DFT results

low-density a-InGaZnO$_{4}$ model with ρ = 5.24 g·cm⁻³, O atom (bonded to 1 Ga and 2 Zn; 3.02 Å from the defect) at an O vacancy holding two H (charge 0; as two H on metals; the missing O was bonded to 2 Ga and 1 Zn; nearest metals Ga at 1.7 Å, Ga at 1.9 Å, Zn at 3.4 Å, In at 3.9 Å and Ga at 4.1 Å) by LAK on r2SCAN geometries (remark: such values missed their lab check; a learned potential made the glass) => C_Q (e²qQ/h) of ¹⁷O 4.40 MHz